Simulation summary

When Ge2 Se3 Sn2 Te1 [Pm, monoclinic] (+3% [010] uniaxial strain) is calculated with r2SCAN+rVV10, the maximum distance from Ge to its first-shell neighbors is 2.779 Å and the mean transverse normal strain is -1.203 %.
We ran r²SCAN on Ba1 Ge6 Pt2 Sr1 [Amm2, orthorhombic] (-1% [001] uniaxial strain) and found that its maximum distance from Ge to its first-shell neighbors is 2.733 Å.
We ran r²SCAN on Ge1 Te2 [Fdd2, orthorhombic] and found that its maximum distance from Ge to its first-shell neighbors is 2.611 Å.
We ran r²SCAN on Ge2 Pt1 [Pnnm, orthorhombic] and found that its maximum distance from Ge to its first-shell neighbors is 2.546 Å.
When Ca1 Ge1 [Cmcm, orthorhombic] (+1.5% equibiaxial strain in (001)) is calculated with r²SCAN, the maximum distance from Ge to its first-shell neighbors is 2.586 Å and the out-of-plane strain ε_⊥ for the (001) orientation is -0.759 %.
When C1 Ge2 Si2 Zr1 [Imm2, orthorhombic] (-1.5% equibiaxial strain in (100)) is calculated with r²SCAN, the maximum distance from Ge to its first-shell neighbors is 2.431 Å and the out-of-plane strain ε_⊥ for the (100) orientation is 2.171 %.
When HfGeO4 [Cmmm] (at 20 GPa) is calculated with r²SCAN, the maximum distance from Ge to its first-shell neighbors is 1.912 Å and the volume strain ε_V is -6.813 %.
When Ge4 Hf1 Ta4 Ti2 Zr1 [Amm2, orthorhombic] (P = 4 GPa) is calculated with r²SCAN, the maximum distance from Ge to its first-shell neighbors is 2.775 Å and the volume strain ε_V is -2.367 %.
When Ag2 Ge1 S1 Te2 [Cmc2₁, orthorhombic] (P = 2 GPa) is calculated with r²SCAN, the maximum distance from Ge to its first-shell neighbors is 2.527 Å and the volume strain ε_V is -3.935 %.
We ran r²SCAN on Ge3 O2 Se4 [P1, triclinic] and found that its maximum distance from Ge to its first-shell neighbors is 1.787 Å.
We ran r²SCAN on Cu2 Ge1 S2 Se1 [Imm2, orthorhombic] (-0.5% equibiaxial strain in (001)) and found that its maximum distance from Ge to its first-shell neighbors is 2.460 Å and its out-of-plane strain ε_⊥ for the (001) orientation is 0.591 %.
We ran r²SCAN on SrCaIr4Ge4 [Cmmm] (+1% biaxial strain in the (001) plane) and found that its maximum distance from Ge to its first-shell neighbors is 2.779 Å and its out-of-plane strain ε_⊥ for the (001) orientation is -0.455 %.
When RuGe2 [C2/m] (-1% uniaxial strain along [100]) is calculated with r²SCAN, the maximum distance from Ge to its first-shell neighbors is 3.345 Å and the mean transverse normal strain is 0.260 %.
We ran GGA-PBEsol on Ge2 S3 Se1 Sn2 [Cm, monoclinic] (+1% equibiaxial strain in (001)) (remark: doubtful) and found that its maximum distance from Ge to its first-shell neighbors is 3.171 Å.
We ran HSE on Ge3 S2 Sn2 Te3 [Cm, monoclinic] (+0.5% [100] uniaxial strain) (remark: doubtful: two programs disagree under PBEsol) and found that its maximum distance from Ge to its first-shell neighbors is 3.335 Å.
When Ca1 Ge2 O5 [P1̄, triclinic] is calculated with HSE, the maximum distance from Ge to its first-shell neighbors is 1.950 Å.
We ran r²SCAN on MnP-type NiGe (+0.8% equibiaxial strain in (010)) and found that its maximum distance from Ge to its first-shell neighbors is 2.496 Å and its out-of-plane strain ε_⊥ for the (010) orientation is -1.125 %.
When GeSi2 [Imma] (at 2 GPa) is calculated with r²SCAN, the maximum distance from Ge to its first-shell neighbors is 2.416 Å and the volume strain ε_V is -2.117 %.
We ran r²SCAN on Ge1 Ni1 Ti1 [Pnma, orthorhombic] (+2% [010] uniaxial strain) and found that its maximum distance from Ge to its first-shell neighbors is 2.698 Å and its mean transverse normal strain is -0.630 %.
When Al2 Ba2 Ge1 Si1 Zn4 [Amm2, orthorhombic] is calculated with r²SCAN, the maximum distance from Ge to its first-shell neighbors is 2.694 Å.
When Ge3 Pb1 Ti8 [Imm2, orthorhombic] (P = 2.5 GPa) is calculated with r²SCAN, the maximum distance from Ge to its first-shell neighbors is 2.975 Å and the volume strain ε_V is -1.802 %.
When Ge5 Si2 Sn1 [Cmm2, orthorhombic] (+4.5% equibiaxial strain in (001)) is calculated with r²SCAN, the maximum distance from Ge to its first-shell neighbors is 2.626 Å and the out-of-plane strain ε_⊥ for the (001) orientation is -3.356 %.
When Ge2S3Se [Pm] (-1% biaxial strain in the (100) plane) is calculated with r2SCAN+rVV10, the maximum distance from Ge to its first-shell neighbors is 2.509 Å and the out-of-plane strain ε_⊥ for the (100) orientation is 0.647 %.
We ran HSE on Ge3Si7 [Imm2] (+1% uniaxial strain along [010]) and found that its maximum distance from Ge to its first-shell neighbors is 2.434 Å and its mean transverse normal strain is -0.198 %.